Task: estimate the HSE06 hybrid DFT result for BaHSeI [P6_3mc].
Answer: theoretical band gap 4.22 eV

Q: What does r²SCAN, averaged at 300 K give for NaPbSeBr [P4/nmm]?
A: The avg. mh* is 0.21 m_0.

Q: What does r²SCAN, for the best-conducting or the mean polarisation give for ScPt2Zn [Fm-3m] (remark: above a zero of ε1 at 2.61 eV that is too damped to count)?
A: The ħω_p of the lowest plasmon (most conductive polarisation or polarisation average) is 12.34 eV.

Q: What does r2SCAN meta-GGA give for La3MgAlS7 [P6_3]?
A: The E_f is -2.16 eV/atom.

Task: estimate the HSE06 hybrid DFT result for Cs3Bi (tricesium bismuthide) [Fm-3m].
Answer: theoretical minimum direct energy gap 1.40 eV

Task: estimate the r2SCAN meta-GGA result for VO (vanadium(II) oxide) [Pmmn].
Answer: E(lowest non-FM order) − E(FM) -455 meV per magnetic atom

Q: What does r2SCAN meta-GGA give for In2Ga2Si3O10 [Fdd2]?
A: The volume is 16.8 Å3/atom.

Task: estimate the r2SCAN meta-GGA result for Lu2Ni4SiP3 [P4mm].
Answer: volume 13.6 Å3/atom

Q: What does HSE06, of the electrons alone, at long wavelengths give for NaLuTi2O6 [R3]?
A: The Δn is 0.176 and the optical index n is 2.031.

Task: estimate the r2SCAN meta-GGA result for Rb2CaSnF6 [Fm-3m].
Answer: volume 19.1 Å3/atom

Q: What does r²SCAN+rVV10 give for NbC2O4 [Amm2]?
A: The theoretical band gap is 1.70 eV.

Task: estimate the r2SCAN meta-GGA result for ScMoGaC [P6_3mc].
Answer: volume 14.5 Å3/atom